| Compound | Symmetry | System | Functional | Remark | Result |
|---|---|---|---|---|---|
| Pd5Zn2Si | No. 55 | (100) surface, 8.1-Å-thick slab | r2SCAN+D3(BJ) | - | work function Φ 4.5 eV |
| AgGeSiP3 | No. 8 | - | MS0 | - | electronic density of states near the Fermi level (within about 0.4 eV) 0.081 states/eV per atom |
| HfZr3Sb2As2 | P3m1 | Bi substituting for As (next to 6 Zr), 1 in 8 | HSE06 hybrid DFT | - | substitution energy 2.5 eV |
| BaInP | P4/nmm | neutral In-on-Ba antisite, 24-atom cell, from the pure elements | r2SCAN meta-GGA | - | formation energy E_f 3.2 eV |
| CaCu4In | F-43m | neutral Ca vacancy, 24-atom cell | r2SCAN meta-GGA | - | electronic density of states near the Fermi level (within about 0.4 eV) 0.462 states/eV per atom |
| PbSnSe2 | R-3m | (11-20) surface, 4.3 Å film | DFT-LDA | - | ionisation energy 4.9 eV |
| RbDyO2 | No. 166 | hafnium replacing dysprosium, 1 in every 7 substituted | DFT (PBEsol) | - | a 3.445 angstrom; lattice parameter c 19.32 angstrom; average distance from the impurity site to the 6 nearest atoms 2.134 angstrom; change in average atomic volume -0.946 % |
| Ag3Cu7 | No. 123 | (101) surface, 5.6-Å-thick slab | EAM (force field) | - | surface energy per unit area 1.4 J/m² |
| CaWO4 | I41/a | (101) surface, 9.5 Å film | HSE06 hybrid DFT | - | calculated direct gap Eg,dir 6.050 eV |
| HfNb2Ga2 | No. 127 | (100) surface, 7.0-Å-thick slab | HISS | doubtful: it includes the strain energy of another functional's geometry | surface energy per unit area 2.8 J/m² |
| NaTlS3 | No. 8 | phosphorus replacing sulfur (next to 2 S), 1 in every 18 substituted | DFT (PBEsol) | - | M_tot per cell 1 μB; largest local magnetic moment (spin contribution) 0.221 μB |
| MgS | Cm | - | r2SCAN+rVV10 | - | hole effective mass (harmonic mean over directions) 0.772 mₑ |
| In3GaS4 | No. 8 | - | r2SCAN+D3(BJ) | - | CBM effective mass 0.19 mₑ |
| Ba2SrCa | No. 99 | (110) surface, 10.1-Å-thick slab | DFT (PBEsol) | - | electronic density of states near the Fermi level (within about 0.2 eV) 1.330 states/eV per atom |
| Sc3Ta2NbC6 | No. 12 | - | HSEsol+SOC | - | calculated bandgap energy 0.0 eV |
| SnGa2O4 | No. 40 | chlorine replacing oxygen (site 1 of 3), 1 in every 24 substituted | r2SCAN meta-GGA | - | a 8.595 angstrom; length of lattice vector b 9.644 angstrom; lattice parameter c 5.208 angstrom; average distance from the impurity site to the 2 nearest atoms 2.547 angstrom; change in average atomic volume 3.387 % |